First-principles data

According to PBEsol, LaPtGe3 (I4mm) has a density of states within about 0.2 eV of the Fermi level of 0.264 states/eV per atom, a shear modulus (Hill average) of 42.04 GPa, a Young's modulus (Hill average) of 111.5 GPa, an elastic constant C11 of 158.8 GPa, an elastic constant C12 of 87.37 GPa and an elastic constant C13 of 79.38 GPa.